B2GP-PLYP-D3(BJ)//ωB97X-D3(BJ) gives gaseous MnCl(CO)5 (name: pentacarbonylchloromanganese) (remark: not checked against measurements; the double hybrid and the other functionals disagree; a ground state's spin is unsure) an adiabatic ionisation energy of 9.57 eV. r2SCAN meta-GGA predicts that a free-standing 0.59 nm thick (101) film of WSi2 (I4/mmm) (6 atomic layers, both faces Si-terminated and cut 0.99 Å above the next W layer, 300 K, current along [010], by projection on atomic spheres) has a G_layer/G_total (ballistic, layer 1 from the top, Si) of 8.6 %, a G_layer/G_total (ballistic, layer 2 from the top, W) of 37.7 % and a G_layer/G_total (ballistic, layer 3 from the top, Si) of 3.7 %. r²SCAN+rVV10 with PBEsol's Born charges and ε∞ gives SrTiO3 (perovskite, 4 f.u. cell, 1 La in place of Sr, 1 Al in place of Ti) (lowest arrangement found, (001) film clamped to the lattice of SrRuO3, space group P1, pseudocubic axes a ≤ b, single domain at 0 K and fixed strain) (remark: this method missed its lab check; for one orientation of the dopants; the cell is polar, so this may be a frozen ferroelectric's response; omits the quantum motion that keeps real SrTiO3 non-polar) an average static permittivity ⟨ε_s⟩ of 185, a static ε_r perpendicular to the film surface of 56.5, an a-axis static dielectric constant of 211, an ε_b(0) of 289 and a static ε_r along c of 56.5. HSE06 (partly with r²SCAN force constants) + T-matrix and Boltzmann transport predicts that Sc incorporated on the Mg sublattice in rock salt MgO (q = +1, no scattering by free electrons or holes) (remark: the same calculation in r2SCAN missed its lab check on dopants that give free carriers; the defect's scattering is probably a little low) has a defect density required to reduce the lattice thermal conductivity by 10% at 300 K of 1e+20 per cm³. HSE06 (relaxed in HSE06) predicts that low-density a-InGaZnO4 (4.75 g/cm³) with interstitial O (at a site where it rests at charge 0 as a peroxide ion, with O bonded to Ga at 1.89 Å, In at 2.15 Å, and O bonded to Zn at 2.05 Å, In at 2.22 Å, Fermi level at the conduction band minimum, against ½O2) (remark: a learned potential made the glass; not checked against measurements, and a related check on crystals missed; one site in one model; includes a lasting rearrangement of the glass) has a defect formation energy, q = 0 of 1.03 eV and a defect formation energy, q = -2 of -1.54 eV. transition-state theory on HSE06-D3(BJ)//r²SCAN+rVV10 predicts that the reaction O-H* + MoO2Cl2 → O-MoO2Cl* + HCl at a full inhibitor layer of (3-aminopropyl)triethoxysilane (bound by APTES + H* → SiC7H18NO2* + C2H6O; 1.4 per nm²), less one molecule per cell, on amorphous SiO2 with 4.1 OH per nm² (1.45 nm² cell, gas at 10 Pa) (remark: not checked against measurements; one patch of a glass that a learned potential made; the slab has a lower form; with estimated vibrations) has a log₁₀ of the net reaction rate per surface site (s⁻¹) at 250 °C, side reactions ignored of -1.5, a log₁₀ of the net reaction rate per surface site (s⁻¹) at 400 °C, side reactions ignored of -1.3 and a log₁₀ of the net reaction rate per surface site (s⁻¹) at 550 °C, side reactions ignored of -1.2. ωB97X-D3(BJ) predicts that the gas-phase ligand exchange Ni(CH2CHCH2)Cp + AlCl3 → NiCpCl + Al(CH2CHCH2)Cl2 (remark: spin-contaminated) has a S(TS) − ΣS(isolated starting reactants) at 298 K and 1 bar for step 1 of 2 on the singlet path of -179.2 J/(mol K) and a ΔZPE‡ relative to separated reactants (singlet path, step 1 of 2) of 1.4 kJ mol⁻¹. PW6B95-D3(BJ)//ωB97X-D3(BJ) predicts that the reactant complex of the gas-phase protolysis InCl3 + CH3OH → In(CH3O)Cl2 + HCl (singlet) (remark: not checked against measurements) has a ΔH(298 K) relative to separated reactants of -83.1 kJ mol⁻¹. CCSD(T)//ωB97X-D3(BJ) predicts that the gas-phase dissociative ionization e⁻ + InMe2(NHMe) → InMe(NHMe)⁺ + CH3 + 2 e⁻ (remark: not checked against measurements) has a 0 K thermochemical threshold energy of 8.91 eV. r²SCAN with half a core hole gives an O atom (neighbours Zn at 1.96 Å (which has 5 O), In at 2.05 Å (5 O), In at 2.07 Å (5 O)) in amorphous oxide with a metal composition of In:Ga:Zn = 3:1:2 (sample 4, generated by quenching, no defect introduced, smeared by 1 eV, energy axis anchored to the peak position measured for ZnO) (remark: not checked against measurements; a learned potential made the glass) a σ_peak (O K-edge absorption, 1st of 3 peaks) of 0.98 Mb, an O K-edge XAS intensity at the top of peak 2 of 3 (as a cross section) of 0.78 Mb and a maximum cross-section of the 3rd of 3 peaks in the O K-edge absorption spectrum of 0.49 Mb. ωB97X-D3(BJ) predicts that gaseous Mo(C6H6)(CO)3⁺ (doublet, cation of: (benzene)tricarbonylmolybdenum) has a net Hirshfeld charge on the Mo atom of 0.37 e, a Hirshfeld charge on the benzene ligand of 0.51 e, a stockholder (Hirshfeld) charge on each carbon monoxide ligand of 0.04 e, a Hirshfeld spin population on the Mo atom of 0.64, a Hirshfeld spin population on the benzene ligand of 0.12 and a lowest Hirshfeld spin population among the carbonyl ligands of 0.04. HSE06 hybrid DFT predicts that a Hf interstitial defect in diamond cubic Si (Fd-3m) (most stable geometry for each charge state) (remark: the spin is unsure) has a hydrostatic strain-induced shift in formation energy for charge state q = 0 at ΔV/V = -1.5% of 106 meV, a hydrostatic strain-induced shift in formation energy for charge state q = 0 at ΔV/V = +1.5% of -101 meV, a formation energy relative to the unstrained crystal at -2% biaxial strain in the (001) plane, most stable orientation, defect charge 0 of 134 meV, a formation energy relative to the unstrained crystal at +2% biaxial strain in the (001) plane, most stable orientation, defect charge 0 of -235 meV, a formation enthalpy change of the defect in charge state 0 with uniaxial loading along [110] to -1% strain, preferred orientation of 29 meV and a formation enthalpy change of the defect in charge state 0 with uniaxial loading along [110] to +1% strain, preferred orientation of -52 meV. DFT (PBEsol) predicts that Ni_6 on clean monoclinic HfO2(-111) (most stable configuration found, no reaction with the surface) (remark: the same calculation in r2SCAN+rVV10 missed its lab check) has a ΔE per atom relative to bulk metal of 1.53 eV, a binding energy per atom relative to free atoms (positive = bound) of 3.93 eV, an E_frag (4 + 2 atoms, fragments adsorbed) of 2.07 eV and an E_frag (3 + 3 atoms, fragments adsorbed) of 2.47 eV. DFT (PBEsol) predicts that Pca2₁ ZrO2 with 3.12% Cd on cation sites, compensated by vacancies on 1.56% of O sites (cell and ions relaxed to zero stress, single Zr31CdO63 SQS cell) has an average clamped static dielectric constant of 26.2, a low-frequency dielectric constant along [100], the long axis, at constant strain of 22.6, an ε_22^S (static) of 28.1 and an ε_33^S (static, polar axis c) of 27.9. RPBE gives a single W adatom on one layer of pseudomorphic Zn on Cu(100) (remark: not checked against measurements; the adatom is metastable, as it's lower once it enters or rearranges the surface; functionals disagree on its spin; the added element's arrangement is assumed) an activation barrier for atomic exchange between the adatom and the surface layer of 0.051 eV. r²SCAN on HSE06 geometries predicts that O on a lattice site in C (Fd-3m) (charge +1, spin 1/2, about C3v symmetry, nucleus: C with 4 C at 1.53 to 1.55 Å, 2.32 Å from the atom with the most spin, mean of 3 alike) (remark: in a test radical the isotropic part was over 25% off the all-electron value) has an isotropic ¹³C hyperfine coupling constant of 42.4 MHz and a b(¹³C) (where A∥ = a + 2b) of 4.73 MHz. binary-encounter-Bethe (BEB) theory on Hartree-Fock orbitals with an ωB97M-V threshold predicts that gaseous ZrCp (name: (cyclopentadienyl)zirconium) (remark: not checked against measurements; Hartree-Fock's electronic state may differ from DFT's; a ground state's spin is unsure) has a Maxwell-averaged electron ionisation rate coefficient ⟨σv⟩ at T_e = 2 eV of 4.5e-15 m³/s, a Maxwell-averaged electron ionisation rate coefficient ⟨σv⟩ at T_e = 3 eV of 1.6e-14 m³/s, a Maxwell-averaged electron ionisation rate coefficient ⟨σv⟩ at T_e = 5 eV of 5.6e-14 m³/s and a Maxwell-averaged electron ionisation rate coefficient ⟨σv⟩ at T_e = 10 eV of 1.8e-13 m³/s. r²SCAN+rVV10 predicts that the antipolar Pbca phase of HfO2 with uncompensated oxygen vacancies at 1.56% of the oxygen sites (variable-cell relaxation to zero stress, Hf32O63 supercell) has a CN_eff(Hf) of 6.7, an average bond distance of Hf to its bonded neighbors of 2.132 angstrom, a CN_eff(O) of 3.5 and an average bond distance of O to its bonded neighbors of 2.130 angstrom. PBE0-D3(BJ) on r²SCAN+rVV10 geometries predicts that the reaction Ti-O + H2 → Ti-H + H-O of one molecule with one Ti-O bond in amorphous TiO2 (at one 1.92 Å bond picked as typical, with the attacked Ti bonded to 6 O, and the leaving O to 3 Ti at angles of 97° and 155° to the bond) (remark: a learned potential made the glass) has a theoretical E_g(Γ) before the molecule arrives of 4.96 eV and a theoretical E_g (supercell, Γ, pre-reaction complex) of 4.91 eV. r²SCAN on r²SCAN+rVV10 geometries predicts that a C atom (bonded to H, C and N; one of 2 alike) of intact adsorbed 1,3-dimethylimidazol-2-ylidene on clean (100)-oriented TiN surface (coverage 0.86 × 10¹⁴ cm⁻²) (remark: the hole is probably overscreened in this small cell; a charge-transfer final state, so the main line may lie higher) has a final-state Bader charge of C, including the core-hole charge of -0.85 e and a Bader electron gain ΔN of the adsorbate in response to core ionization (overestimates the transferred charge) of 0.92. harmonic transition-state theory on rev-vdW-DF2 gives the surface reaction CH3N_ads → CH3_ads + N_ads on single-crystal Ru(10-11) (remark: this method missed its lab check on barriers) a decadic logarithm of the forward rate coefficient in s⁻¹ at 200 °C of -3.2, a decadic logarithm of the forward rate coefficient in s⁻¹ at 300 °C of -0.2, a decadic logarithm of the forward rate coefficient in s⁻¹ at 400 °C of 1.9 and a 300 °C reverse rate constant per site at unit coverages, log10(k/s⁻¹) of -3.6. r2SCAN meta-GGA gives an O atom (bonded to 1 In, 1 Ga and 2 Zn; 3.23 Å from the defect) at an O vacancy (charge 0; the missing O was bonded to 1 In, 1 Ga and 2 Zn; nearest metals In at 1.5 Å, Zn at 2.2 Å, Zn at 2.3 Å, Ga at 2.7 Å and Zn at 3.5 Å) in amorphous In-Ga-Zn oxide (In:Ga:Zn = 1:1:2) (remark: such values missed their lab check; a learned potential made the glass) a ¹⁷O quadrupolar coupling constant C_Q of 2.95 MHz and an electric-field-gradient (EFG) asymmetry η of 0.72. PW6B95-D3(BJ)//ωB97X-D3(BJ) predicts that the reactant complex of the gas-phase abstraction CuI + CH3 → Cu + CH3I (spin doublet) (remark: not checked against measurements) has a ΔH(298 K) relative to separated reactants of -110.7 kJ mol⁻¹. rev-vdW-DF2 gives the reaction SiClOH* → OH* + SiCl* on Si-terminated Mo5Si3(110) (remark: this method missed its lab check) an activation energy from the adsorbed reactant of 0.91 eV.